{"formula": "PtBe", "sg": "P4/mmm", "xc": "r2SCAN", "density [g/cc]": 14.91, "energy relative to the most stable decomposition products [meV per atom]": -27, "atomisation energy per atom [eV/atom]": 5.51, "D(EF) [per eV per atom]": 0.20}
{"formula": "InBrF2", "sg": "I41/amd", "xc": "r²SCAN+rVV10", "density [g/cc]": 3.89, "energy relative to the most stable decomposition products [meV per atom]": 47, "atomisation energy per atom [eV/atom]": 3.63}
{"formula": "AgPb2Nb3O10", "sg": "I41/amd", "xc": "r2SCAN", "density [g/cc]": 7.18, "energy relative to the most stable decomposition products [meV per atom]": 1, "atomisation energy per atom [eV/atom]": 5.81}
{"formula": "KSc2OTe2", "sg": "P4/mmm", "xc": "r2SCAN", "density [g/cc]": 4.31, "atomisation energy per atom [eV/atom]": 4.73, "D(EF) [per eV per atom]": 0.404}
{"formula": "KBa2CoN3", "sg": "P21/m", "xc": "r2SCAN", "density [g/cc]": 4.47, "atomisation energy per atom [eV/atom]": 3.86, "D(EF) [per eV per atom]": 0.178}
{"formula": "β-lead(IV) oxide", "xc": "r²SCAN+U", "density [g/cc]": 9.39, "D(EF) [per eV per atom]": 0.043, "lab value": "density = 9.4 g/cm³ (plattnerite (tetragonal))"}
{"formula": "rhenium triboride", "sg": "P-3m1", "xc": "r2SCAN", "density [g/cc]": 10.80, "energy relative to the most stable decomposition products [meV per atom]": 35, "atomisation energy per atom [eV/atom]": 6.84, "D(EF) [per eV per atom]": 0.20}
{"formula": "YNiGe", "sg": "Pnma", "xc": "r2SCAN", "density [g/cc]": 6.92, "energy relative to the most stable decomposition products [meV per atom]": -35, "atomisation energy per atom [eV/atom]": 5.05, "D(EF) [per eV per atom]": 0.54}
{"formula": "AgAu2", "sg": "Immm", "xc": "r2SCAN", "density [g/cc]": 15.93, "energy relative to the most stable decomposition products [meV per atom]": 4, "atomisation energy per atom [eV/atom]": 3.30, "D(EF) [per eV per atom]": 0.25}
{"formula": "CdInO2", "sg": "R-3m", "xc": "r2SCAN", "density [g/cc]": 7.62, "energy relative to the most stable decomposition products [meV per atom]": 266, "atomisation energy per atom [eV/atom]": 3.51, "D(EF) [per eV per atom]": 0.18}
{"formula": "ordered Ge0.5Si0.5O2", "sg": "P3121", "xc": "r2SCAN", "density [g/cc]": 3.50, "energy relative to the most stable decomposition products [meV per atom]": 49, "atomisation energy per atom [eV/atom]": 5.66}
{"formula": "Mg19OsS20", "sg": "Pmmm", "xc": "r²SCAN+rVV10", "density [g/cc]": 3.11, "energy relative to the most stable decomposition products [meV per atom]": 61, "atomisation energy per atom [eV/atom]": 4.19}
{"formula": "SiTeO4", "sg": "P21/m", "xc": "r2SCAN", "density [g/cc]": 4.36, "energy relative to the most stable decomposition products [meV per atom]": 58, "atomisation energy per atom [eV/atom]": 5.03}
{"formula": "CsTi2Ir8Sb2", "sg": "P4/mmm", "xc": "r2SCAN", "density [g/cc]": 13.35, "energy relative to the most stable decomposition products [meV per atom]": 67, "atomisation energy per atom [eV/atom]": 6.11, "D(EF) [per eV per atom]": 0.44}
{"formula": "K4CdAs2", "sg": "R-3m", "xc": "r2SCAN", "density [g/cc]": 2.59, "energy relative to the most stable decomposition products [meV per atom]": -50, "atomisation energy per atom [eV/atom]": 2.02}
{"formula": "dinickel germanide", "sg": "P63/mmc", "xc": "r2SCAN", "density [g/cc]": 9.14, "energy relative to the most stable decomposition products [meV per atom]": 34, "atomisation energy per atom [eV/atom]": 4.61, "D(EF) [per eV per atom]": 0.60}